* aqueous-phase scission of the Si-N linkage of the cluster Si(NHSiH3)(OH)2-NHSiH3 (model for Si3N4) by HO2⁻, keeping the anion's O-O bond unbroken, 3 additional explicit H₂O, etchant at 1 mol L⁻¹, associative reaction path: ωB97M-V/SMD//B3LYP-D4 (remark: this method missed its lab check; ωB97M-V's Si-N barriers are far below those from measured etch rates) ΔG‡ component at 25 °C from the electronic energy in vacuum 46.5 kJ/mol, implicit-solvent correction to the activation free energy at 25 °C 9.0 kJ/mol, ZPE part of the Gibbs barrier (25 °C) -3.6 kJ/mol, thermal enthalpy term ΔH‡_therm of the Gibbs energy of activation at 25 °C -6.3 kJ/mol, −TΔS‡ at 25 °C 14.9 kJ/mol
* the aqueous cleavage of the Si-H bond of Si(OH)-H on an edge of a ten-atom cage cut from silicon and capped with H, as on a (100) face (a cluster model of silicon) by water (helped by NH3), 3 further explicit waters, etchant at 1 mol/L, associative path: ωB97M-V/SMD//B3LYP-D4 (remark: this method missed its lab check; rough, as its top isn't a saddle) ΔG‡ component at 25 °C from the electronic energy in vacuum 26.2 kJ/mol, implicit-solvent correction to the activation free energy at 25 °C -14.9 kJ/mol, ZPE part of the Gibbs barrier (25 °C) 1.6 kJ/mol, thermal enthalpy term ΔH‡_therm of the Gibbs energy of activation at 25 °C -3.2 kJ/mol, −TΔS‡ at 25 °C 64.4 kJ/mol
* the aqueous cleavage of the Mo-O bond of MoO2(OH)-OMoO2OH (a cluster model of MoO3) by HF, 2 further explicit waters, etchant at 1 mol/L, a path on which the metal first binds the new group: ωB97M-V/SMD//B3LYP-D4 (remark: this method missed its lab check; the metal has fewer neighbors than in many solids, so may react far more easily than its film; the metal may hold too few waters; ωB97M-V's barriers on metals are below measured ones; forms with a further bridge, which can be much lower, were left out) ΔG‡ component at 25 °C from the electronic energy in vacuum -1.3 kJ/mol, implicit-solvent correction to the activation free energy at 25 °C 54.6 kJ/mol, ZPE part of the Gibbs barrier (25 °C) -9.1 kJ/mol, thermal enthalpy term ΔH‡_therm of the Gibbs energy of activation at 25 °C -2.0 kJ/mol, −TΔS‡ at 25 °C 3.3 kJ/mol
* aqueous cleavage of the Ga-O bond of Ga(OH)2(H2O)-OSn(OH)3 (a cluster model of an oxide of In, Ga, Zn or Sn, such as IGZO or ITO) by oxalic acid, 3 extra explicit H2O, [etchant] = 1 M, incoming ligand coordinates to the metal first: ωB97M-V/SMD//B3LYP-D4 (remark: this method missed its lab check; the metal has fewer neighbors than in many solids, so may react far more easily than its film; the metal may hold too few waters; ωB97M-V's barriers on metals are below measured ones; forms with a further bridge, which can be much lower, were left out) ΔG‡ component at 25 °C from the electronic energy in vacuum -2.6 kJ/mol, implicit-solvent correction to the activation free energy at 25 °C 44.7 kJ/mol, ZPE part of the Gibbs barrier (25 °C) 2.7 kJ/mol, thermal enthalpy term ΔH‡_therm of the Gibbs energy of activation at 25 °C -3.4 kJ/mol, −TΔS‡ at 25 °C 7.1 kJ/mol
* the aqueous cleavage of the Si-O bond of Si(NH2)3-OSiH3 (a cluster model of silicon oxynitride) by OH⁻ with N(CH3)4⁺, 3 further explicit waters, etchant at 1 mol/L, its parts already together, associative path: ωB97M-V/SMD//B3LYP-D4 (remark: this method missed its lab check) ΔG‡ component at 25 °C from the electronic energy in vacuum -30.9 kJ/mol, implicit-solvent correction to the activation free energy at 25 °C 15.2 kJ/mol, ZPE part of the Gibbs barrier (25 °C) 13.1 kJ/mol, thermal enthalpy term ΔH‡_therm of the Gibbs energy of activation at 25 °C -4.0 kJ/mol, −TΔS‡ at 25 °C 63.4 kJ/mol
* the aqueous cleavage of the Si-N bond of Si(NH2)2(OH)-NHSiH3 (a cluster model of silicon nitride) by F⁻, 2 further explicit waters, etchant at 1 mol/L, associative path: ωB97M-V/SMD//B3LYP-D4 (remark: this method missed its lab check; ωB97M-V's Si-N barriers are far below those from measured etch rates) ΔG‡ component at 25 °C from the electronic energy in vacuum -69.7 kJ/mol, implicit-solvent correction to the activation free energy at 25 °C 66.6 kJ/mol, ZPE part of the Gibbs barrier (25 °C) 6.1 kJ/mol, thermal enthalpy term ΔH‡_therm of the Gibbs energy of activation at 25 °C -5.3 kJ/mol, −TΔS‡ at 25 °C 62.9 kJ/mol
* hydrolysis of the Si–N bond in the silicon nitride cluster model Si(OH)3-NHSiH3 by water in aqueous solution, neat H₂O, associative path, 4 added explicit H₂O: ωB97M-V/SMD//B3LYP-D4 (remark: this method missed its lab check; ωB97M-V's Si-N barriers are far below those from measured etch rates) ΔG‡ component at 25 °C from the electronic energy in vacuum 1.5 kJ/mol, implicit-solvent correction to the activation free energy at 25 °C 17.1 kJ/mol, ZPE part of the Gibbs barrier (25 °C) 12.4 kJ/mol, thermal enthalpy term ΔH‡_therm of the Gibbs energy of activation at 25 °C -7.0 kJ/mol, −TΔS‡ at 25 °C 64.0 kJ/mol
* SiF3-SiH3 silicon model cluster with its Si-Si bond oxidized by CH3C(O)OOH + HF in aqueous solution, 3 extra explicit H2O, preassociated etchant at 1 mol/L, multistep oxidation: ωB97M-V/SMD//B3LYP-D4 (remark: this method missed its lab check) ΔG‡ component at 25 °C from the electronic energy in vacuum 32.0 kJ/mol, implicit-solvent correction to the activation free energy at 25 °C -37.2 kJ/mol, ZPE part of the Gibbs barrier (25 °C) 3.5 kJ/mol, thermal enthalpy term ΔH‡_therm of the Gibbs energy of activation at 25 °C 0.6 kJ/mol, −TΔS‡ at 25 °C 51.9 kJ/mol
* the aqueous cleavage of the Ge-O bond of Ge(OH)3-OH by F⁻, 3 further explicit waters, etchant at 1 mol/L, associative path: ωB97M-V/SMD//B3LYP-D4 (remark: this method missed its lab check) ΔG‡ component at 25 °C from the electronic energy in vacuum -91.0 kJ/mol, implicit-solvent correction to the activation free energy at 25 °C 90.4 kJ/mol, ZPE part of the Gibbs barrier (25 °C) 8.6 kJ/mol
* Mo-O scission by HO2⁻(aq) (no O-O scission in the anion, MoO3 modeled as the cluster MoO2(OH)-OMoO2OH), 3 extra explicit H2O, [etchant] = 1 M, incoming ligand coordinates to the metal first: ωB97M-V/SMD//B3LYP-D4 (remark: this method missed its lab check; the metal has fewer neighbors than in many solids, so may react far more easily than its film; the metal may hold too few waters; ωB97M-V's barriers on metals are below measured ones; forms with a further bridge, which can be much lower, were left out) ΔG‡ component at 25 °C from the electronic energy in vacuum 70.9 kJ/mol, implicit-solvent correction to the activation free energy at 25 °C -20.8 kJ/mol, ZPE part of the Gibbs barrier (25 °C) -0.7 kJ/mol, −TΔS‡ at 25 °C 1.3 kJ/mol
* H3PO4-mediated Si–N bond cleavage in the SiF3-N(SiH3)2 cluster model of SiN_x in water, 6 additional explicit H₂O, etchant at 1 mol L⁻¹, associative reaction path: ωB97M-V/SMD//B3LYP-D4 (remark: this method missed its lab check; ωB97M-V's Si-N barriers are far below those from measured etch rates) ΔG‡ component at 25 °C from the electronic energy in vacuum -33.9 kJ/mol, implicit-solvent correction to the activation free energy at 25 °C 3.9 kJ/mol, ZPE part of the Gibbs barrier (25 °C) 3.7 kJ/mol, thermal enthalpy term ΔH‡_therm of the Gibbs energy of activation at 25 °C -2.3 kJ/mol, −TΔS‡ at 25 °C 65.3 kJ/mol
* aqueous oxidation of the Si-Si bond of SiH(OSiH3)2-SiH3 (a cluster model of silicon's native oxide) by H2SO5, 1 mol dm⁻³ preassociated etchant, 3 further water molecules treated explicitly, oxidation in one elementary step: ωB97M-V/SMD//B3LYP-D4 (remark: this method missed its lab check) ΔG‡ component at 25 °C from the electronic energy in vacuum 18.4 kJ/mol, implicit-solvent correction to the activation free energy at 25 °C 25.2 kJ/mol, ZPE part of the Gibbs barrier (25 °C) -4.8 kJ/mol, thermal enthalpy term ΔH‡_therm of the Gibbs energy of activation at 25 °C -0.5 kJ/mol, −TΔS‡ at 25 °C 58.3 kJ/mol
* the aqueous cleavage of the Ge-Si bond of Ge(SiH3)2(OH)-SiH3 (a cluster model of SiGe) by F⁻ with NH4⁺, 3 further explicit waters, etchant at 1 mol/L, its parts already together, direct path with no adduct: ωB97M-V/SMD//B3LYP-D4 (remark: this method missed its lab check; rough, as its top isn't a saddle; ωB97M-V's barriers for Ge and SiGe are far above those from measured etch rates) ΔG‡ component at 25 °C from the electronic energy in vacuum 135.4 kJ/mol, implicit-solvent correction to the activation free energy at 25 °C -40.5 kJ/mol, ZPE part of the Gibbs barrier (25 °C) 0.1 kJ/mol, thermal enthalpy term ΔH‡_therm of the Gibbs energy of activation at 25 °C 1.3 kJ/mol, −TΔS‡ at 25 °C 48.6 kJ/mol
* the aqueous oxidation of the Si-Ge bond of SiH(GeH3)(OH)-GeH3 (a cluster model of SiGe) by ClO⁻, 3 further explicit waters, etchant at 1 mol/L, one-step oxidation: ωB97M-V/SMD//B3LYP-D4 (remark: this method missed its lab check; only the oxidant's O transfer was searched, and its Cl transfer may be much faster; ωB97M-V's barriers for Ge and SiGe are far above those from measured etch rates) ΔG‡ component at 25 °C from the electronic energy in vacuum -97.4 kJ/mol, implicit-solvent correction to the activation free energy at 25 °C 65.1 kJ/mol, ZPE part of the Gibbs barrier (25 °C) 11.9 kJ/mol, thermal enthalpy term ΔH‡_therm of the Gibbs energy of activation at 25 °C -2.5 kJ/mol, −TΔS‡ at 25 °C 62.4 kJ/mol
* aqueous-phase Si–N bond scission by F⁻/NH4⁺ in the SiN_x model cluster Si(NHSiH3)(OH)2-NHSiH3, associative mechanism, 3 additional explicit waters, preformed etchant complex at 1 mol/L: ωB97M-V/SMD//B3LYP-D4 (remark: this method missed its lab check; ωB97M-V's Si-N barriers are far below those from measured etch rates) ΔG‡ component at 25 °C from the electronic energy in vacuum -62.9 kJ/mol, implicit-solvent correction to the activation free energy at 25 °C 38.7 kJ/mol, ZPE part of the Gibbs barrier (25 °C) 6.1 kJ/mol, thermal enthalpy term ΔH‡_therm of the Gibbs energy of activation at 25 °C -3.2 kJ/mol, −TΔS‡ at 25 °C 62.9 kJ/mol
* peroxyacetic acid oxidation of the Si-Si bond in SiF3-Si(SiH3)(GeH3)2, a cluster model of SiGe, in water, 3 additional explicit water molecules, 1 M etchant, stepwise oxidation: ωB97M-V/SMD//B3LYP-D4 (remark: this method missed its lab check) ΔG‡ component at 25 °C from the electronic energy in vacuum 25.8 kJ/mol, implicit-solvent correction to the activation free energy at 25 °C -42.0 kJ/mol, ZPE part of the Gibbs barrier (25 °C) 0.8 kJ/mol, thermal enthalpy term ΔH‡_therm of the Gibbs energy of activation at 25 °C 0.5 kJ/mol, −TΔS‡ at 25 °C 56.5 kJ/mol
* cleavage of the Ti–O bond of the titanium silicate cluster model Ti(OH)3-OSi(OH)3 by OH⁻ in water, 3 additional explicit water molecules, 1 M etchant, hydrolysis: ωB97M-V/SMD//B3LYP-D4 (remark: this method missed its lab check; the vibrations don't confirm a saddle; the metal has fewer neighbors than in many solids, so may react far more easily than its film; the metal may hold too few waters; ωB97M-V's barriers on metals are below measured ones; forms with a further bridge, which can be much lower, were left out) ΔG‡ component at 25 °C from the electronic energy in vacuum 63.3 kJ/mol, ZPE part of the Gibbs barrier (25 °C) -7.0 kJ/mol, thermal enthalpy term ΔH‡_therm of the Gibbs energy of activation at 25 °C 0.3 kJ/mol, −TΔS‡ at 25 °C -5.4 kJ/mol
* aqueous MoO2(OH)-OMoO2OH + OH⁻ reaction (Mo–O cleavage, MoO3 cluster model), no further explicit solvent waters, etchant at 1 M, hydrolysis pathway: ωB97M-V/SMD//B3LYP-D4 (remark: this method missed its lab check; the metal has fewer neighbors than in many solids, so may react far more easily than its film; the metal may hold too few waters; with so few waters the barrier may be far off; ωB97M-V's barriers on metals are below measured ones; forms with a further bridge, which can be much lower, were left out) ΔG‡ component at 25 °C from the electronic energy in vacuum -2.8 kJ/mol, implicit-solvent correction to the activation free energy at 25 °C 24.6 kJ/mol, ZPE part of the Gibbs barrier (25 °C) -4.1 kJ/mol, thermal enthalpy term ΔH‡_therm of the Gibbs energy of activation at 25 °C -1.6 kJ/mol, −TΔS‡ at 25 °C 3.3 kJ/mol